Simulation summary

Formula	Space group	Case	Functional	Directionally averaged tensile surface stress [N/m]
BaBAsS4	Pnma	(101)-oriented surface, top layer S, then 2 S	r2SCAN+rVV10	0.3
HfZr4Zn5	P4/mmm	(101)-oriented surface, top layer ZrZn, then ZrZn and HfZn	r2SCAN	2.5
LaAu2F8	I422	(001)-oriented surface, top layer a half-occupied layer of Au, then 4 F	r2SCAN	-1.5
ZrSb	Cmcm	(010) surface, ending in Sb over 2 Sb	r2SCAN	1.9
Cu2V6O15	P-1	(2-10)-oriented surface, top layer Cu, then V6O15	r2SCAN	1.5
Ba2AgAu3Zn4	P-4m2	(112) surface, ending in AuZn over Ba2AgAuZn2	r2SCAN	0.1
CuAlCOCl4	P-1	(011)-oriented surface, top layer O (out of OCl), then C, Cl (out of OCl) and Cu	r2SCAN+rVV10	0.0
Mg5CrRh6	Immm	(001)-oriented surface, top layer Mg2Rh2, then MgCrRh2	r2SCAN	1.2
Ag3PdF8	R-3m	(01-12)-oriented surface, top layer a half-occupied layer of Ag, then F	r2SCAN	0.3
WRu3	P63/mmc	(0001)-oriented surface, top layer WRu3, then WRu3	r2SCAN	2.9
Y2PTe	P63/mmc	(0001)-oriented surface, top layer a half-occupied layer of Te, then Y	r2SCAN+rVV10	0.4
Ba2Cu2FeF12	P-1	(010)-oriented surface, top layer a half-occupied layer of F, then a half-occupied layer of F, a half-occupied layer of Fe, a half-occupied layer of F, a half-occupied layer of F and F	r2SCAN	0.5
BaSrSn	Pnma	(100) surface, ending in Ba over Sr	r2SCAN	0.8
Sc6WO12	R-3	(0001)-oriented surface, top layer 3 O, then 3 O and 3 Sc	r2SCAN	3.0
Sc2Nb	C2/m	(20-1)-oriented surface, top layer Sc, then Sc and Nb	r2SCAN	0.9
Th2Ag	I4/mcm	(110)-oriented surface, top layer a half-occupied layer of Ag, then Th	r2SCAN	1.8
ScCoC2	P4/nmm	(001)-oriented surface, top layer ScC, then C	r2SCAN	3.8
SrNi2Si	Pmmn	(011)-oriented surface, top layer Sr, then Ni	r2SCAN	1.4
cubic Fe3O4	-	(100)-oriented surface, top layer a half-occupied layer of Fe, then Fe2O4	r2SCAN	0.0
SrGeS3	C2/m	(11-1)-oriented surface, top layer S, then S and GeS	r2SCAN+rVV10	0.7
C4H8K2N4NiO10	P21/c	(11-1)-oriented surface, top layer K (out of KHO), then O (out of CHON), a half-occupied layer of C2O2, H2O2, ON, KHO, C, CHN (out of CHON), HO (out of KHO) and HO	r2SCAN+U+rVV10	0.1
Zr2TiTe6	C2/m	(10-1)-oriented surface, top layer Te, then Zr	r2SCAN+rVV10	0.2
NiIrF6	P-31c	(10-10)-oriented surface, top layer NiF4, then Ir2F4	r2SCAN	-0.2
SrMg9Ga3	C2/m	(010)-oriented surface, top layer a half-occupied layer of SrMgGa, then 2 Mg	r2SCAN	0.9